Simulation summary

According to r2SCAN meta-GGA, one impact of a neutral 50 eV Ar atom on rearranged amorphous Si₃N₄ with F and NH (incident 30° off normal, on a line 0.63 Å from N 1.0 Å below the top and 1.27 Å from H 0.8 Å below the top, slab at 0 K, at peak force on the projectile) (remark: not checked against measurements; one trajectory, not a mean; a learned potential made the glass) has a PE vs. resting slab + distant projectile of 13.98 eV.